Calculated properties

Compound & Symmetry & Case & Theory & Remark & Fermi contact hyperfine parameter a of ¹¹⁵In [MHz] & Axial hyperfine parameter b for indium-115 (with A∥ = a + 2b) [MHz] \\
\hline
bixbyite In2O3 & Ia-3 & Os on In's site, charge +1, spin 1, on the In site with 6 O at a mean 2.18 Å, about Ci symmetry, nucleus: In with 6 O at 2.13 to 2.24 Å, 3.36 Å from the atom with the most spin, mean of 2 alike & PBEsol on HSE06 geometries & rough, as it's sensitive to the k-mesh; the isotropic part lacks core polarization & -69.0 & 1.35 \\
zinc-blende InP & No. 216 & indium antisite on the phosphorus site, charge +3, spin 1/2, about Cs symmetry, nucleus: In with 4 P at 2.54 to 2.58 Å, 6.51 Å from the atom with the most spin, mean of 2 alike & r²SCAN on HSE06 geometries & this charge is never the stable one; the isotropic part lacks core polarization; in a test radical the isotropic part was over 25% off the all-electron value & 20.4 & 2.68 \\